First-principles data

Within HSE06, InNbS2 (P-6m2) (r2SCAN structure) is found to have a Fermi velocity averaged over the Fermi surface of 5.92 ×10⁵ m/s. Within r2SCAN + spin-orbit coupling, MoNiP2 (P63/mmc) (after r2SCAN structural relaxation) is found to have a Fermi velocity averaged over the Fermi surface of 4.86 ×10⁵ m/s. WAlB (Cmcm) (geometry optimized at the r²SCAN level, axis convention c < a < b) was studied in LAK, where its Fermi velocity averaged over the Fermi surface equals 5.79 ×10⁵ m/s. Within PBEsol, Zr2Ni3Si4 (Cmce) (structure optimized with r2SCAN, axes chosen so that b > c > a) is found to have a Fermi velocity averaged over the Fermi surface of 3.70 ×10⁵ m/s.